Within HSE06 (partly with r2SCAN force constants) + T-matrix and Boltzmann transport, niobium incorporated on the indium sublattice (Nb$_{\mathrm{In}}$) in GaInZnO$_{4}$ in R3m (ordered structure, charge state +2, phonon-carrier scattering neglected, defect concentration 1×10²⁰ cm⁻³, directionally averaged) (remark: the same calculation in r2SCAN missed its lab check on dopants that give free carriers; the defect's scattering is probably a little low; the change in the bonds probably reaches beyond the atoms calculated; the real, disordered material conducts heat much less well; probably a little high, from the phonon mesh) is found to have an added thermal resistivity at 300 K of 11 m K/kW.
Vanadium incorporated on the silicon sublattice in β-Si$_{3}$N$_{4}$ (+1 charge state, 1 × 10²⁰ defects per cm³, excluding scattering by free carriers, isotropic average) was studied in PBEsol (partly with r2SCAN force constants) + T-matrix and Boltzmann transport (remark: the same calculation in r2SCAN missed its lab check on dopants that give free carriers; the defect's scattering is probably a little low; this method makes the pure crystal's conductivity far too high), where its added thermal resistivity at 300 K equals 3.9 m K/kW.